DFT results

rev-vdW-DF2 predicts that PtRhIrTi (Pmmm) (remark: doubtful: it includes the strain energy of another functional's geometry) has a mixing enthalpy with respect to P4/mmm TiIrPt2 and P4/mmm TiIrRh2 of -43.84 meV per atom. WC predicts that PtRh3Ir2Ti2 (Fmmm) (remark: doubtful: it includes the strain energy of another functional's geometry) has a mixing enthalpy with respect to P4/mmm TiIrPt2 and P4/mmm TiIrRh2 of -19.41 meV per atom.